Ir5CoAl4 (P4/mmm), -0.5% biaxial strain in the (001) plane / PBEsol / magnetic moment 0.28 μ_B/atom
Mn2TiS4 (Cm) / PBEsol / atomic volume 14.1 Å^3/atom
CaRhPdGe2 (I-4m2) / HSE06 / ΔHf -0.83 eV atom⁻¹
Mg2SnSiN4 (Aem2) / PBEsol / conduction-band effective mass 0.24 mₑ